tetragonal Ga₁₁ZnZrHf₃ (No. 99)
functional: DFT-r2SCAN
electronic density of states at the Fermi level N(EF): 0.22 per eV per atom

orthorhombic RhCoNb (No. 63)
functional: DFT-r2SCAN
electronic density of states at the Fermi level N(EF): 0.78 per eV per atom

orthorhombic Al₃Ta₃Ti₂ (No. 47)
functional: DFT-r2SCAN
electronic density of states at the Fermi level N(EF): 0.72 per eV per atom

monoclinic V₂NiTe₆ (No. 12)
functional: r²SCAN+rVV10
electronic density of states at the Fermi level N(EF): 0.32 per eV per atom

rhombohedral AlMg₁₆La₂ (No. 160)
functional: DFT-r2SCAN
electronic density of states at the Fermi level N(EF): 0.29 per eV per atom

monoclinic La₅CaSe₆ (No. 12)
functional: r²SCAN+rVV10
electronic density of states at the Fermi level N(EF): 0.49 per eV per atom

tetragonal Tc₃U₂Si₅ (No. 128)
functional: DFT-r2SCAN
electronic density of states at the Fermi level N(EF): 0.69 per eV per atom

monoclinic RuAuTe₄ (No. 10)
functional: r²SCAN+rVV10
electronic density of states at the Fermi level N(EF): 0.38 per eV per atom

orthorhombic Sn₂CoSr (No. 63)
functional: DFT-r2SCAN
electronic density of states at the Fermi level N(EF): 0.40 per eV per atom

orthorhombic AgCa₂Sr (No. 62)
functional: DFT-r2SCAN
electronic density of states at the Fermi level N(EF): 0.76 per eV per atom

monoclinic Zn₃Ni₆Ti (No. 11)
functional: DFT-r2SCAN
electronic density of states at the Fermi level N(EF): 0.45 per eV per atom

monoclinic Pd₃NiTiZr₂As₄ (No. 6)
functional: DFT-r2SCAN
electronic density of states at the Fermi level N(EF): 0.12 per eV per atom